Computed values

When mercury hydroxyfluoride (P212121) is calculated with DEVSIM, from AMSET on HSE06's bands, the on-current of the n-type transistor is 355 μA/μm.
We ran DEVSIM, from AMSET on HSE06's bands on ScSb3S6 (R-3) (remark: with a gap too narrow to bar tunnelling) and found that its on-current of the n-type transistor is 66.8 μA/μm.
We ran DEVSIM, from AMSET on HSE06's bands on Tl2Hg3Se4 (C2/c) and found that its on-current of the n-type transistor is 578 μA/μm.